tetragonal CoNi3Cu2 (P4mm, tetragonal) was studied in r²SCAN, where its formation enthalpy equals 0.06 eV per atom. trigonal NaLiTiF6 (P312, trigonal) was studied in HSE, where its ΔE_mix vs. P-31m Li2TiF6 and P-31m Na2TiF6 equals 16.01 meV atom⁻¹. Ge_Sn in L12 Pt3Sn (1 in 8) was studied in r²SCAN, where its density of electronic states g(E) within roughly 0.4 eV on either side of the Fermi level equals 0.329 states/eV per atom. Within HSE, neutral Ni_Pd in cubic WPdNi4 (F-43m, cubic) (24-atom cell, from the pure elements) (remark: doubtful: it includes the strain energy of another functional's geometry) is found to have a ΔE_f of 0.71 eV. Within HSE, B19 TiPt (110) (Pmma, orthorhombic) (7.1 Å film) is found to have a work function φ of 4.21 eV. Within DFT-LDA, a 2D form of rhombohedral Ti2PS2 (R-3m, rhombohedral) (1 layer) (remark: doubtful: it includes the strain energy of another functional's geometry) is found to have a formation enthalpy of -1.33 eV per atom. Within GGA-PBEsol, a (110)-oriented film of Rh8Pt (about 11 Å thick ({100} on the underlying cubic axes)) is found to have a work function φ of 5.26 eV. Within HISS, rhombohedral SrHfP2 (11-20) (R3m, rhombohedral) (9.6 Å film) is found to have a calculated electronic band gap of 0.46 eV. trigonal SnPt2Se6 (P-31m, trigonal) was studied in r2SCAN+D3(BJ), where its average volume per atom equals 23.9 Å³/atom. Within SCAN+rVV10, a sheet of Sb2Te3 (P-3m1) (3 layers) is found to have an ionization energy of 4.82 eV. Within SG4, tetragonal MgLa3In12 (P4/mmm, tetragonal) is found to have a density of electronic states g(E) within roughly 0.4 eV on either side of the Fermi level of 0.453 states/eV per atom. Within r2SCAN+rVV10, Ru_Li in rhombohedral LiLa2FeO6 (R-3, rhombohedral) (1 in 4) (remark: not the ground state) is found to have a net magnetic moment of the simulation cell (spin only) of 17 Bohr magnetons and a maximum spin magnetic moment on a single atom of 3.184 Bohr magnetons. Within r2SCAN+rVV10, Rh substituting for Ge in Mn2CoGe (F-43m) (1 in 8) is found to have a substitution energy of -0.16 eV. Ta2Ti (P63/mmc) was studied in WC (remark: doubtful: it includes the strain energy of another functional's geometry), where its enthalpy of mixing ΔH_mix with respect to pure P6/mmm titanium and P6/mmm tantalum equals 0.269 meV atom⁻¹. Within r²SCAN, hexagonal SnZnSe2 (P6_3mc, hexagonal) is found to have a CBM effective mass of 0.40 m_0. Ti_V (site 4 of 4) in rhombohedral Ba8V7O22 (R-3m, rhombohedral) (1 in 7) was studied in r²SCAN, where its spin polarisation near the Fermi level equals 96.82 %, its net magnetic moment of the simulation cell (spin only) equals 6 Bohr magnetons and its maximum spin magnetic moment on a single atom equals 1.781 Bohr magnetons. Within r2SCAN+SOC, cubic RhPtGe (110) (F-43m, cubic) (8.1 Å film) is found to have a surface energy per unit area of 1.69 J/m2. hexagonal Ni3In (0001) (6.2 Å film) was studied in HSE, where its density of electronic states g(E) within roughly 0.2 eV on either side of the Fermi level equals 0.236 states/eV per atom and its maximum spin magnetic moment on a single atom equals 0.821 Bohr magnetons. The (10-10) surface of Zr6CN2 (P-31m) (19.6 Å film) was studied in HSE, where its density of electronic states g(E) within roughly 0.2 eV on either side of the Fermi level equals 0.673 states/eV per atom. A vanadium atom occupying a Ca lattice site in monoclinic CaAl2O4 (P2_1/m, monoclinic) (1 in 4) was studied in TASK, where its calculated energy of the lowest unoccupied state relative to the highest occupied state equals 2.176 eV. A (101)-oriented film of V5W4Ru (about 9 Å thick ({510} on the underlying cubic axes)) was studied in HSE, where its calculated electronic band gap equals 0.00 eV. Within PBEsol+SOC, tetragonal Y2MnS4 (I4_1/amd, tetragonal) is found to have a maximum spin magnetic moment on a single atom of 4.286 Bohr magnetons and a largest absolute orbital contribution to an atom's magnetic moment of 0.003 Bohr magnetons. A neutral Ag interstitial in Mg3Y3AuAgCu (P3) (27-atom cell) was studied in BEEF-vdW, where its density of electronic states g(E) within roughly 0.4 eV on either side of the Fermi level equals 0.734 states/eV per atom. Ag substituting for Sn (site 1 of 2) in BaSrSn2Se4 (P2/m) (1 in 8) was studied in WC (remark: doubtful: it includes the strain energy of another functional's geometry), where its substitution energy equals 1.67 eV. La6NSe3S2 (C2/m) was studied in HSE (remark: doubtful: it includes the strain energy of another functional's geometry), where its formation enthalpy equals -2.11 eV per atom. Within SevenNet-l3i5 (machine-learned potential), Br_O (4-fold site) in orthorhombic PbO2 (Pnma, orthorhombic) (1 in 16) is found to have a substitution energy of 1.60 eV. The (100) surface of Ag2GaAl6 (C2/m) (4.2 Å film) was studied in WC (remark: doubtful: it includes the strain energy of another functional's geometry), where its surface energy per unit area equals 1.09 J/m2. Within evGW@r2SCAN, Sr_Ba (site 1 of 2) in trigonal BaBr2 (P31m, trigonal) (1 in 9) is found to have a calculated max. energy gap near E_F of 6.414 eV and a calculated energy of the lowest unoccupied state relative to the highest occupied state of 6.414 eV. Within DFT-LDA, Zn_In in trigonal Ge2BiInTe5 (P3m1, trigonal) (1 in 4) is found to have a density of electronic states g(E) within roughly 0.4 eV on either side of the Fermi level of 0.243 states/eV per atom. Within optB86b-vdW, tetragonal Mg8Bi (110) (I4/mmm, tetragonal) (13.7 Å film) is found to have a density of electronic states g(E) within roughly 0.2 eV on either side of the Fermi level of 0.503 states/eV per atom. Neutral V_Nb (site 1 of 4) in trigonal Nb4MoCN4 (P3m1, trigonal) (40-atom cell) was studied in r2SCAN+D3(BJ)-ATM+SOC, where its density of electronic states g(E) within roughly 0.4 eV on either side of the Fermi level equals 0.175 states/eV per atom. Within HSE, neutral V_Sn in hexagonal Pd5AgSn3 (P6_3/mcm, hexagonal) (36-atom cell, from the pure elements) (remark: doubtful: it includes the strain energy of another functional's geometry) is found to have a ΔE_f of 2.27 eV.